DFT results

| Crystal | Symmetry | Method | Remark | Highest phonon wavenumber at q = 0 (without LO–TO splitting) [cm^-1] |
|---|---|---|---|---|
| ordered In0.8Al0.2Sb | I-4m2, #119 | DFT-PBEsol | without LO-TO splitting | 299 |
| Co2PtNi3 | R-3m | DFT-PBEsol | without LO-TO splitting | 290 |
| SrPtAl2 | R-3m | DFT-PBEsol | without LO-TO splitting | 357 |
| Pd5Zn6 | C2/m | PET-OMat-S (machine-learned potential) | without LO-TO splitting | 217 |
| CsRbTe3 | Cmc21, #36 | PET-OMat-S (machine-learned potential) | without LO-TO splitting | 162 |
| GaAlNP | Pmc21, #26 | MACE-MPA-0 (machine-learned potential) | without LO-TO splitting | 566 |
| YNi2Zn4 | P42/mnm | MACE-MPA-0 (machine-learned potential) | without LO-TO splitting | 227 |
| Mg4PdAl | I422, #97 | DFT-PBEsol | without LO-TO splitting | 331 |